Calculations on Ga$_{3}$PAs$_{2}$ in P$\bar{3}$m1, #164 (using the In$_{3}$PAs$_{2}$ cell parameters) with PBEsol+D3 yield a density of states within about 0.2 eV of the Fermi level of 0.599 states/eV per atom.

Calculations on Cu$_{3}$PSe$_{4}$ (copper selenophosphate) in I$\bar{4}$2m, #121 with r2SCAN meta-GGA (remark: doubtful) yield an electron effective mass of 0.07 electron masses.

With GGA-PBEsol, we obtain for Hf$_{2}$Cr$_{2}$AlC$_{3}$ (hafnium chromium aluminum carbide) in P6$_{3}$/mmc, #194 a density of states within about 0.4 eV of the Fermi level of 0.514 states/eV per atom, a spin polarisation near the Fermi level of 32.78 % and a largest spin moment on one atom of 1.574 μB.

Calculations on intermetallic ZrPd$_{5}$Zn in P4/mmm, #123 with SG4 yield a density of states within about 0.2 eV of the Fermi level of 0.552 states/eV per atom, a shear modulus (Hill average) of 62.18 GPa, a Young's modulus (Hill average) of 165.3 GPa, an elastic constant C11 of 229.9 GPa, an elastic constant C12 of 119.4 GPa and an elastic constant C13 of 138.9 GPa.